We ran r2SCAN meta-GGA on CaZn4Ge2 [P2/m, No. 10] and found that its Zn 3d PDOS per atom integrated over occupied states is 10, its DOS-weighted average of E − EF over occupied Zn 3d states is -7.99 eV, its Ge 4s PDOS per atom integrated over occupied states is 1.7, its DOS-weighted average of E − EF over occupied Ge 4s states is -8.95 eV, its Ge 4p PDOS per atom integrated over occupied states is 3.9 and its DOS-weighted average of E − EF over occupied Ge 4p states is -3.37 eV.

We ran r2SCAN meta-GGA on ScNiGa [Pnma] and found that its Re(ε) at 633 nm is -0.29 and its imaginary permittivity ε″ at 633 nm is 20.

We ran r2SCAN meta-GGA on SrLa2In3 [P4/mmm] and found that its In 5p PDOS per atom integrated over occupied states is 2.2 and its DOS-weighted average of E − EF over occupied In 5p states is -1.43 eV.

We ran r2SCAN meta-GGA on BaZr2F10 [C2/c, No. 15] and found that its principal component of the electric field gradient at the barium site is -1.53 ×10²¹ V/m², its η of the EFG at Ba is 0.75, its absolute value of eQV_zz/h at the barium nucleus is 8.74 MHz, its highest zero-field quadrupole resonance frequency of the Ba nuclei is 4.77 MHz, its principal component of the electric field gradient at the zirconium site is 4.97 ×10²¹ V/m² and its η of the EFG at Zr is 0.74.